| Crystal | Space group | System | Functional | Remark | Result |
|---|---|---|---|---|---|
| AgCuAl<sub>3</sub> | I4mm | - | MGGAC | - | mean density of states in a window of roughly ±0.2 eV centred on E<sub>F</sub> 0.315 states/eV per atom |
| CrMoAs<sub>2</sub> | Pmc2<sub>1</sub> | - | r2SCAN | - | mean density of states in a window of roughly ±0.2 eV centred on E<sub>F</sub> 0.719 states/eV per atom |
| Y3CuAl3Ge2 | P-62m | (10-10) surface, 18.1 Å film | HSE06 | - | mean density of states in a window of roughly ±0.2 eV centred on E<sub>F</sub> 0.316 states/eV per atom |
| Ni<sub>2</sub>Sn<sub>3</sub> | - | thin (0001)-oriented layer, ca. 12 Å thick, outermost tin exchanged for indium | r2SCAN | doubtful | mean density of states in a window of roughly ±0.2 eV centred on E<sub>F</sub> 0.425 states/eV per atom |
| PrCd<sub>2</sub> | - | thin (10-10)-oriented layer, roughly 9 angstroms thick | PBEsol | - | mean density of states in a window of roughly ±0.2 eV centred on E<sub>F</sub> 2.870 states/eV per atom; spin polarisation in the vicinity of the Fermi level 67.20 %; maximum local spin moment 2.425 μB |
| (11-20) BaPdGe<sub>2</sub> surface | R-3m | thickness t = 6.4 Å | HSE06 | doubtful | mean density of states in a window of roughly ±0.2 eV centred on E<sub>F</sub> 0.339 states/eV per atom |
| PdAu3In3Sn3 | P3m1 | (11-20) surface, 4.4 Å film | HSE06 | - | mean density of states in a window of roughly ±0.2 eV centred on E<sub>F</sub> 0.406 states/eV per atom |
| (010) Y<sub>2</sub>Rh<sub>2</sub>Zn surface | C2/c | thickness t = 10.6 Å | PBEsol | - | mean density of states in a window of roughly ±0.2 eV centred on E<sub>F</sub> 0.601 states/eV per atom |
| CoPt<sub>2</sub>Ni<sub>2</sub>Si<sub>4</sub> | P3m1 | - | r2SCAN+rVV10 | - | mean density of states in a window of roughly ±0.2 eV centred on E<sub>F</sub> 0.436 states/eV per atom |
| (10-10) In<sub>3</sub>SbTe<sub>2</sub> surface | P-3m1 | thickness t = 14.9 Å | r2SCAN | - | mean density of states in a window of roughly ±0.2 eV centred on E<sub>F</sub> 0.300 states/eV per atom |
| Pd<sub>4</sub>As | P-42<sub>1</sub>c | - | r2SCAN | - | mean density of states in a window of roughly ±0.2 eV centred on E<sub>F</sub> 0.547 states/eV per atom |
| Sc<sub>6</sub>Ga<sub>2</sub>N | Fm-3m | - | r2SCAN+rVV10 | - | mean density of states in a window of roughly ±0.2 eV centred on E<sub>F</sub> 0.896 states/eV per atom |